According to PBEsol on r²SCAN+rVV10 geometries, an isolated slab with 6 metal-atom layers built from bulk P21/c ZrO2 in the (001) orientation (2×1 cell, bare, doped with 1 Mg for Zr and 1 O vacancy per 54 Å² cell, dopants in the second cation layer) (remark: the same calculation in r2SCAN+rVV10 missed its lab check; the doped film is only metastable with the dopants in the middle) has a segregation energy from the film center, negative if favorable of -0.486 eV per Mg.
At the r²SCAN on r²SCAN+rVV10 geometries level, a free-standing (01-12) film of 8 cation layers cut from α (corundum, R-3c) Al2O3 (indexed on a 4.8 × 4.8 × 13.0 Å cell, 2×2 cell, bare, doped with 2 Mg for Al and 1 O vacancy per 97 Å² cell, dopants in the second cation layer) (remark: the same calculation in r2SCAN+rVV10 missed its lab check; includes a move of the O vacancy to the surface) shows a segregation energy from the film center, negative if favorable of -0.954 eV per Mg.